Calculated properties

We ran r²SCAN on Ti$_9$NbAl$_2$ (space group P4/mmm, tetragonal) and found that its CIELAB lightness is 80, its CIELAB a* is 0.00, its CIE 1976 b* coordinate is 1 and its CIELAB chroma C* is 1.

When La2Rh2Ag (space group P4/mbm) is calculated with r²SCAN, the CIELAB lightness is 79, the CIELAB a* is -1, the CIE 1976 b* coordinate is 2 and the CIELAB chroma C* is 3.

When Er$_2$Pt (space group Pnma, orthorhombic) is calculated with r²SCAN, the CIELAB lightness is 77, the CIELAB a* is -4, the CIE 1976 b* coordinate is 6 and the CIELAB chroma C* is 7.

We ran r²SCAN on Sr$_2$RhN$_2$ (space group I4/mmm, tetragonal) and found that its CIELAB lightness is 65, its CIELAB a* is 1, its CIE 1976 b* coordinate is -13 and its CIELAB chroma C* is 14.